First-principles data

## elementary step SiH4* + Cl* ⟶ SiH3* + HCl* on Cl-precovered Ir(111) at 7.8 Cl per nm², periodic surface cell of 1.03 square nanometres
rev-vdW-DF2 results
remark: not checked against measurements; a pose with a barely broken bond is lower; an adsorbed state may be short-lived; only a state on top of the layer, and a chemisorbed one may have been missed; it may split as it lands; a bond is so stretched that an adsorbate may be little more than its pieces; the layer rearranges into a higher form than its reference, and a lower one may exist; the search may have missed a lower arrangement of the layer
reaction energy (each species adsorbed separately): -1.37 eV

## bare α-quartz SiO2(0001) closed by siloxane bridges, etch step (*O)4Si + H2O(g) → (*O)3Si(OH) + *OH (H2O breaking the Si-O back bond), lateral cell size: 1.44 nm²
RPBE//r2SCAN+rVV10 results
remark: not checked against measurements
reaction energy (from the separated reactants to the product, at the best site found): -0.44 eV